Computed values

With LAK on r2SCAN geometries, we obtain for an O atom (bonded to 1 In and 3 Zn; 2.81 Å from the defect) at an O vacancy (charge +2; the missing O was bonded to 1 In, 1 Ga and 1 Zn; nearest metals In at 1.8 Å, Zn at 2.1 Å, Ga at 2.5 Å, Zn at 2.8 Å and Zn at 3.1 Å) in InGaZnO4 (amorphous, low density, 5.24 g/cm³) (remark: such values missed their lab check; a learned potential made the glass; includes a lasting rearrangement of the glass) a C_Q(¹⁷O) of 1.65 MHz.

With HSE06 on r2SCAN geometries, we obtain for an O atom (bonded to 1 In, 1 Ga and 1 Zn at 1.82 to 2.25 Å) in In-Ga-Zn oxide (amorphous, 1:1:2 metal atomic ratio) (defect-free, quenched sample 5) (remark: such values missed their lab check; a learned potential made the glass) a C_Q(¹⁷O) of 5.80 MHz.

With LAK on r2SCAN geometries, we obtain for an O atom (bonded to 3 In at 2.02 to 2.16 Å) in In-Ga-Zn oxide (amorphous, 2:1:1 metal atomic ratio) (defect-free, quenched sample 7) (remark: such values missed their lab check; a learned potential made the glass; the sign means little, as η is near 1) a C_Q(¹⁷O) of -4.02 MHz.

With DFT (r2SCAN), we obtain for an O atom (bonded to 1 In and 3 Zn; 2.67 Å from the defect) at interstitial H (charge -1; as H on metal; nearest metals Zn at 1.6 Å, Zn at 1.9 Å, In at 2.9 Å, Zn at 3.0 Å and Zn at 3.0 Å) in amorphous In-Zn-O with In:Zn = 1:3 (remark: such values missed their lab check; a learned potential made the glass; usually not the lowest form at this charge) a C_Q(¹⁷O) of -2.64 MHz and an asymmetry parameter η of the electric field gradient tensor of 0.48.

With DFT (r2SCAN), we obtain for an O atom (bonded to 2 Ga and 1 Zn; 3.10 Å from the defect) at an O vacancy (charge +2; the missing O was bonded to 3 Ga; nearest metals Ga at 1.9 Å, Ga at 1.9 Å, Ga at 2.4 Å, Zn at 2.7 Å and Zn at 3.1 Å) in In-Ga-Zn oxide (amorphous, 1:3:2 metal atomic ratio) (remark: such values missed their lab check; a learned potential made the glass) a C_Q(¹⁷O) of 4.92 MHz and an asymmetry parameter η of the electric field gradient tensor of 0.32.

Calculations on an O atom (bonded to 2 In and 1 Zn at 2.02 to 2.22 Å) in amorphous In-Zn-O with In:Zn = 1:1 (defect-free, quenched sample 3) with LAK on r2SCAN geometries (remark: such values missed their lab check; a learned potential made the glass) yield a C_Q(¹⁷O) of 2.05 MHz.

Calculations on an O atom (bonded to 2 In, 1 Ga and 1 Zn; to 2 In and 1 Zn without the defect; 2.49 Å from the defect) at interstitial H (charge -1; as H on metal; nearest metals In at 1.8 Å, In at 2.1 Å, Zn at 2.5 Å, Ga at 2.5 Å and Zn at 3.2 Å) in In-Ga-Zn oxide (amorphous, 4:2:3 metal atomic ratio) with LAK on r2SCAN geometries (remark: such values missed their lab check; a learned potential made the glass; usually not the lowest form at this charge) yield a C_Q(¹⁷O) of -1.87 MHz.

With LAK on r2SCAN geometries, we obtain for an O atom (bonded to 2 In and 1 Zn; to 2 In and 2 Zn without the defect; 2.97 Å from the defect) at interstitial H (charge +1; as a hydroxyl; nearest metals Zn at 2.3 Å, Ga at 2.5 Å, Zn at 2.5 Å, In at 2.6 Å and Zn at 2.9 Å) in In-Ga-Zn oxide (amorphous, 1:1:4 metal atomic ratio) (remark: such values missed their lab check; a learned potential made the glass; includes a lasting rearrangement of the glass) a C_Q(¹⁷O) of -2.82 MHz.

Calculations on an O atom (bonded to 2 In and 2 Zn; 2.86 Å from the defect) at an O vacancy holding one H (charge +1; as H on metal; the missing O was bonded to 2 In and 2 Zn; nearest metals In at 2.1 Å, Zn at 2.2 Å, Zn at 2.6 Å, In at 2.6 Å and Zn at 3.3 Å) in amorphous In-Zn-O with In:Zn = 2:1 with LAK on r2SCAN geometries (remark: such values missed their lab check; a learned potential made the glass) yield a C_Q(¹⁷O) of -1.18 MHz.